Calculated properties

An ultrathin sheet of Hf2PtSe3Te3 [Cm] (2-layer slab) was studied in r2SCAN+D3(BJ)+SOC (remark: doubtful: the cells may differ in a second way, such as a distortion that only some of them made, so their differences needn't come from the stated change), where its electron affinity (EA) equals 4.39 eV.
Within HSE06, ZnTa2SO5 [Pm] (widely separated impurity pair) is found to have a calculated largest gap near EF of 3.267 eV, a calculated gap between the highest occupied and lowest unoccupied levels of 3.267 eV and an energy of the pair relative to the two isolated defects of -0.327 eV.
Te substituting for S (site 2 of 3) in Cu2ZnSnS3Se [P1] (1 in 12) was studied in r2SCAN+D3(BJ) (remark: doubtful: it includes the strain energy of another functional's geometry), where its ΔE_sub equals 1.06 eV.
Within HSE06, the (1 1 0) surface plane of MgYPd2 [P4/mmm] (film thickness 7.1 Å) (remark: doubtful: it includes the strain energy of another functional's geometry) is found to have a surface energy of 0.99 J m⁻².
The (0 0 1) surface plane of SrAg2Te2 [C2/c] (film thickness 13.5 Å) was studied in HSE06, where its ionization potential equals 4.97 eV.
Within PET-OMat-S (machine-learned potential), W2MoCo3 [Pmm2] is found to have a B0 of 250 GPa.
Nb3SiN [Cmcm] was studied in MACE-MPA-0 (machine-learned potential), where its lowest q = 0 optical phonon frequency ν_opt (minus sign if imaginary) equals 107.3 1/cm.
The (10-10) surface plane of In3PAs2 [P-3m1] (film thickness 10.2 Å) was studied in HISS, where its workfunction equals 4.69 eV.